1. wurtzite GaN, complex formed by calcium substituting for gallium and indium substituting for gallium, charge +1, spin 1, about Cs symmetry, nucleus: Ga with 4 N at 1.91 to 1.99 Å, 1.99 Å from the atom with the most spin, mean of 2 alike: HSE (remark: the isotropic part lacks core polarization) Fermi contact term for ⁶⁹Ga -41.5 MHz, axial hyperfine coupling constant b of ⁶⁹Ga (with A∥ = a + 2b) 0.95 MHz
2. bare θ-TaN(0001), ending in Ta, C atom (in CH3O; bonded to 3 H and O) of reacted MeOH (split into CH3O (on Ta) and H (on Ta)), adsorbate coverage of 1.12 per nm²: r2SCAN on r2SCAN+rVV10 geometries (remark: the surface is metastable, as it has a lower form; other products may be lower) ground-state Bader charge of C 0.40 e, atoms-in-molecules (AIM) charge on C with the core vacancy present and its charge counted -0.66 e, Bader electrons gained by the adsorbate upon core-hole creation (overestimates the charge transfer) 0.43
3. amorphous In-Ga-Zn-O (In:Ga:Zn = 3:1:1), O atom (bonded to 4 In; 2.91 Å from the defect) at an O vacancy with one H 3.9 Å away (charge +1; as H on metal; the missing O was bonded to 1 In and 3 Zn; the metals nearest to the vacant site are Zn at 2.0 Å, Zn at 2.1 Å, Zn at 2.4 Å, In at 2.5 Å and In at 3.0 Å): LAK on r2SCAN geometries (remark: such values missed their lab check; a learned potential made the glass) ¹⁷O QCC (C_Q) 2.97 MHz
4. zircon (ZrSiO$_4$), complex formed by aluminum substituting for silicon and phosphorus substituting for silicon, lowest formation energy configuration for each q: DD-r2SCAN (remark: the pair may not be bound; not checked against measurements) minimum eigenvalue of the elastic dipole tensor P(q = -2), electron chemical potential at the VBM (positive for a defect that expands the host) 11.4 eV, intermediate principal value of the elastic dipole tensor (positive = expansive) for charge state -2, Fermi level at the VBM 13.4 eV, maximum principal elastic dipole, charge -2, E$_F$ − E$_{VBM}$ = 0 (positive for expansion) 29.0 eV
5. freestanding (001)-oriented monoclinic Hf$_{0.5}$Zr$_{0.5}$O$_2$ (P21/c) thin film with a thickness of 6 cation layers, Hf and Zr in alternate planes, 2×1 cell, bare, doped with 1 Ti for Hf per 53 Å² cell, dopants in the middle layers: r2SCAN on r2SCAN+rVV10 geometries (remark: not checked against measurements; its sign can depend on which middle layer the dopants took) change in the vacuum-level step ΔE$_{vac}$ due to doping (high-E$_{vac}$ minus low-E$_{vac}$ surface, labeled before doping) 0.07 eV
6. reaction Co(tmeda)Cl2* → Co(CH3N(CH2)CH2CH2N(CH3)CH3)Cl2* + H* on Co/Si-terminated CoSi2(110), tmeda: tetramethylethylenediamine: rev-vdW-DF2 breaking C-H bond distance at the TS 1.66 Å, magnitude of the imaginary vibrational wavenumber at the saddle point, slab kept rigid 920 cm-1, Bader charge on the adsorbate in the transition state (net) -0.83 e, ΔZPE‡ (forward) -0.15 eV
7. amorphous In-Ga-Zn-O (In:Ga:Zn = 1:2:1), Zn atom (neighbours O at 1.90, 2.00, 2.01 and 2.08 Å; nearest metal Ga at 2.79 Å; 2.09 Å from the defect) at an O vacancy (charge +2; the missing O was bonded to 1 In and 2 Zn; nearest metals Zn at 2.0 Å, In at 2.0 Å, Zn at 2.1 Å, Ga at 3.5 Å and In at 3.7 Å): r2SCAN ΔSCF (remark: not checked against measurements; a learned potential made the glass; includes a lasting rearrangement of the glass; without the cell's charged background, about 0.2 eV higher per unit of positive charge) zinc 2p core-level binding energy minus its mean value in the film without defects 0.90 eV
8. Cu (Fm-3m, cubic), Co-Mn complex formed by replacing two Cu atoms with one Co and one Mn, 108-site cell, d = 2.56 Å (sites 2.53 Å apart), 4 host neighbours in common, FM-aligned moments: RPBE on rescaled r2SCAN geometries (remark: the same calculation in r2SCAN missed its lab check on indium's pairs in Cu and Ag) E$_b$ (positive if bound) 0.152 eV
9. hafnon (HfSiO$_4$), complex formed by phosphorus substituting for silicon and antisite silicon on the hafnium sublattice, lowest formation energy configuration for each q: HSE (remark: not checked against measurements) minimum eigenvalue of the elastic dipole tensor P(q = -1), electron chemical potential at the VBM (positive for a defect that expands the host) 6.3 eV, intermediate principal value of the elastic dipole tensor (positive = expansive) for charge state -1, Fermi level at the VBM 11.8 eV, maximum principal elastic dipole, charge -1, E$_F$ − E$_{VBM}$ = 0 (positive for expansion) 14.0 eV
10. the reaction CH3OH* → CH2OH* + H* on Ru(0001) precovered with 2.9 CH2CHCH2 per nm², 1.02 nm² cell: optB88-vdW//rev-vdW-DF2 (remark: the same calculation in rev-vdW-DF2 missed its lab check on clean surfaces' barriers; any barrier to entering the layer is left out) E$_a$,app (from the gas-phase reactant) 0.32 eV
11. Zr(CH$_3$O)(CH$_3$)(ads) → Zr(CH$_3$O)(ads) + CH$_3$(ads) on Al-terminated ZrAl3-type ZrAl$_3$(110): rev-vdW-DF2 (remark: this method puts whole depositions too far uphill) reaction energy E$_{rxn}$, non-interacting separate adsorbates 0.29 eV
12. gaseous InMe(OtBu), name: (tert-butoxo)(methyl)indium: binary-encounter-Bethe (BEB) theory on G0W0 levels//ωB97X-D3(BJ) (remark: not checked against measurements) electron-impact total ionization cross section (TICS) at 50 eV 20.6 Å², electron-impact total ionization cross section (TICS) at 70 eV 21.8 Å², electron-impact total ionization cross section (TICS) at 100 eV 21.3 Å², electron-impact total ionization cross section (TICS) at 200 eV 17.1 Å², electron-impact total ionization cross section (TICS) at 500 eV 10.2 Å², electron-impact total ionization cross section (TICS) at 1000 eV 6.25 Å²
13. association complex formed by MoO$_2$(CH$_3$)Br and Al(CH$_3$)$_3$ in the gas phase before they exchange ligands to yield MoO$_2$(CH$_3$)$_2$ and Al(CH$_3$)$_2$Br, spin-zero state: ωB97X-D3(BJ) r_Mo–Br (bond cleaved in the reaction) 2.52 Å, Mo-Br MBO (bond broken on reaction) 0.98, r_Al–C (bond cleaved in the reaction) 2.38 Å, Al-C MBO (bond broken on reaction) 0.24, r_Mo–C (bond formed during the reaction) 2.23 Å, Mo-C Mayer bond order (bond formed by the reaction) 0.94
14. zinc-blende SiGe (F-43m, cubic), tungsten at an interstitial site, an ordered alloy, charge +1, spin 1/2, about C3v symmetry, nucleus: Si with 4 Ge at 2.39 to 2.40 Å, 4.62 Å from the atom with the most spin, mean of 3 alike: r2SCAN on HSE06 geometries (remark: sensitive to the k-mesh) atomic spin population (Voronoi partitioning) 0.003 electrons
15. HfO$_2$ in the polar orthorhombic (Pca2₁) phase with anion-site C (1.56%) and compensating vacancies on 1.56% of the O sites, unstressed Hf$_{32}$CO$_{62}$ supercell, single-domain, long axis labelled 1, positive 3 along the polarization relative to the fluorite parent phase: LDA (remark: not checked against measurements) piezoelectric coefficient e$_{33}$ -1.15 C/m2, piezoelectric coefficient e$_{31}$ -1.07 C/m2, piezoelectric coefficient e$_{32}$ -1.15 C/m2, piezoelectric coefficient e$_{15}$ -0.09 C/m2, piezoelectric coefficient e$_{24}$ 0.82 C/m2
16. clean (10-10) surface of wurtzite ZnO, C atom (in C4H10N; bonded to 3 H and C; one of 2 alike) of the adsorbed product of the step SiH2(NEt2)2 → SiH2(NEt2)* + NEt2*, adsorbate coverage of 0.75 per nm²: r2SCAN+rVV10 (remark: the product may have lower forms) C–H bond length 1.09 Å, bond length d(C-C) 1.52 Å, z coordinate relative to the highest non-hydrogen atom of the slab without adsorbate 2.8 Å